Q: What does PBE0-D3(BJ)//ωB97X-D3(BJ) give for the reaction RuBr2(CO)(g) → RuBr(CO)(g) + Br(g) (remark: not checked against measurements; a ground state's spin is unsure)?
A: The bond strength (BDE, 0 K) is 2.97 eV.

Q: What does CCSD(T)//ωB97X-D3(BJ) give for the reaction RhO(OH)2(g) → Rh(OH)2(g) + O(g) (remark: not checked against measurements; some of this molecule's thresholds have a large triples correction)?
A: The bond strength (BDE, 0 K) is 4.07 eV.

Task: estimate the B2GP-PLYP-D3(BJ)//ωB97X-D3(BJ) result for the gas-phase dissociation InMe2(NMe3) → InMe2 + NMe3 (remark: not checked against measurements).
Answer: bond strength (BDE, 0 K) 0.71 eV

Task: estimate the CCSD(T)//ωB97X-D3(BJ) result for the reaction ZrOF(g) → ZrF(g) + O(g) (remark: not checked against measurements; a ground state's spin is unsure).
Answer: bond strength (BDE, 0 K) 7.65 eV

Q: What does r2SCAN-D4//ωB97X-D3(BJ) give for the gas-phase dissociation ZrCl3(NHMe) → ZrCl3 + NHMe (remark: not checked against measurements)?
A: The bond strength (BDE, 0 K) is 3.88 eV.

Task: estimate the ωB97M-V//ωB97X-D3(BJ) result for the gas-phase dissociation SiCl3(NHtBu) → SiCl3 + NHtBu (remark: not checked against measurements).
Answer: bond strength (BDE, 0 K) 4.55 eV

Task: estimate the PBE0-D3(BJ)//ωB97X-D3(BJ) result for the fragmentation of AsCl into arsenic and chlorine atoms in the vapor phase (remark: not checked against measurements).
Answer: bond strength (BDE, 0 K) 3.23 eV

Task: estimate the B2GP-PLYP-D3(BJ)//ωB97X-D3(BJ) result for the gas-phase dissociation InEt2Cl → InEtCl + C2H5 (remark: not checked against measurements).
Answer: bond strength (BDE, 0 K) 2.32 eV

Q: What does r2SCAN-D4//ωB97X-D3(BJ) give for the gas-phase dissociation ZnCl(dmp) → Zn(dmp) + Cl (dmp: 3-dimethylaminopropyl) (remark: not checked against measurements)?
A: The bond strength (BDE, 0 K) is 4.87 eV.

Q: What does ωB97M-V//ωB97X-D3(BJ) give for the gas-phase dissociation RuMeCl → RuCl + CH3 (remark: not checked against measurements; a ground state's spin is unsure)?
A: The bond strength (BDE, 0 K) is 2.06 eV.

Q: What does ωB97M-V//ωB97X-D3(BJ) give for the reaction CF3O(g) → CF3(g) + O(g) (parent molecule: trifluoromethoxy radical) (remark: not checked against measurements)?
A: The bond strength (BDE, 0 K) is 4.29 eV.

Q: What does B2GP-PLYP-D3(BJ)//ωB97X-D3(BJ) give for the gas-phase dissociation SeMe(SH) → SeMe + SH (remark: not checked against measurements)?
A: The bond strength (BDE, 0 K) is 2.33 eV.

Q: What does B2GP-PLYP-D3(BJ)//ωB97X-D3(BJ) give for the gas-phase dissociation SbH2(NEtMe) → SbH2 + NEtMe (remark: not checked against measurements)?
A: The bond strength (BDE, 0 K) is 2.03 eV.

Q: What does r2SCAN-D4//ωB97X-D3(BJ) give for the reaction GeH2FCl(g) → GeH2Cl(g) + F(g) (remark: not checked against measurements)?
A: The bond strength (BDE, 0 K) is 5.30 eV.

Q: What does PBE0-D3(BJ)//ωB97X-D3(BJ) give for the reaction Ge(SH)4(g) → Ge(SH)3(g) + SH(g) (remark: not checked against measurements)?
A: The bond strength (BDE, 0 K) is 3.02 eV.

Task: estimate the PBE0-D3(BJ)//ωB97X-D3(BJ) result for the reaction RhHCl2(g) → RhHCl(g) + Cl(g) (remark: not checked against measurements; a ground state's spin is unsure).
Answer: bond strength (BDE, 0 K) 3.04 eV

Q: What does CCSD(T)//ωB97X-D3(BJ) give for the gas-phase dissociation NbO(OMe) → Nb(OMe) + O (remark: not checked against measurements; some of this molecule's thresholds have a large triples correction)?
A: The bond strength (BDE, 0 K) is 7.66 eV.

Task: estimate the CCSD(T)//ωB97X-D3(BJ) result for the gas-phase dissociation nOctSH → CH3CH2CH2CH2CH2CH2CH2 + CH2SH (parent molecule: 1-octanethiol) (remark: not checked against measurements).
Answer: bond strength (BDE, 0 K) 3.54 eV

Q: What does ωB97M-V//ωB97X-D3(BJ) give for the gas-phase dissociation HfCpMe3 → HfMe3 + Cp (remark: not checked against measurements)?
A: The bond strength (BDE, 0 K) is 4.79 eV.

Task: estimate the PBE0-D3(BJ)//ωB97X-D3(BJ) result for the gas-phase dissociation SiF(NMe2) → SiF + NMe2 (remark: not checked against measurements).
Answer: bond strength (BDE, 0 K) 4.03 eV

Task: estimate the ωB97M-V//ωB97X-D3(BJ) result for the gas-phase dissociation MnOF → MnF + O (remark: not checked against measurements; spin-contaminated).
Answer: bond strength (BDE, 0 K) 4.03 eV

Task: estimate the CCSD(T)//ωB97X-D3(BJ) result for the gas-phase dissociation Me2S2 → SMe + SMe (parent molecule: dimethyl disulfide) (remark: not checked against measurements).
Answer: bond strength (BDE, 0 K) 2.69 eV

Task: estimate the CCSD(T)//ωB97X-D3(BJ) result for the gas-phase dissociation MoClBr2 → MoClBr + Br (remark: not checked against measurements).
Answer: bond strength (BDE, 0 K) 3.30 eV

Q: What does r2SCAN-D4//ωB97X-D3(BJ) give for the gas-phase dissociation SiMe → Si + CH3 (remark: not checked against measurements)?
A: The bond strength (BDE, 0 K) is 2.82 eV.

Q: What does r2SCAN-D4//ωB97X-D3(BJ) give for the gas-phase dissociation Te(SMe)2 → Te(SMe) + SMe (remark: not checked against measurements)?
A: The bond strength (BDE, 0 K) is 2.03 eV.

Task: estimate the PBE0-D3(BJ)//ωB97X-D3(BJ) result for the reaction PClBr2(g) → PClBr(g) + Br(g) (remark: not checked against measurements).
Answer: bond strength (BDE, 0 K) 2.59 eV

Task: estimate the B2GP-PLYP-D3(BJ)//ωB97X-D3(BJ) result for the reaction B(CF3)2(g) → B(CF3)(g) + CF3(g) (remark: not checked against measurements).
Answer: bond strength (BDE, 0 K) 3.31 eV

Q: What does ωB97M-V//ωB97X-D3(BJ) give for the gas-phase dissociation GeMe3(NEt2) → GeMe2(NEt2) + CH3 (remark: not checked against measurements)?
A: The bond strength (BDE, 0 K) is 3.29 eV.

Task: estimate the PBE0-D3(BJ)//ωB97X-D3(BJ) result for the gas-phase dissociation MoMeCl4 → MoCl4 + CH3 (remark: not checked against measurements).
Answer: bond strength (BDE, 0 K) 0.96 eV

Q: What does r2SCAN-D4//ωB97X-D3(BJ) give for the gas-phase dissociation InMe2(dmae) → InMe(dmae) + CH3 (dmae: 2-dimethylaminoethoxo) (remark: not checked against measurements)?
A: The bond strength (BDE, 0 K) is 2.46 eV.

Task: estimate the B2GP-PLYP-D3(BJ)//ωB97X-D3(BJ) result for the reaction MoI5(g) → MoI4(g) + I(g) (remark: not checked against measurements).
Answer: bond strength (BDE, 0 K) 1.15 eV

Task: estimate the r2SCAN-D4//ωB97X-D3(BJ) result for the fragmentation of BH into boron and hydrogen atoms in the vapor phase (remark: not checked against measurements).
Answer: bond strength (BDE, 0 K) 3.29 eV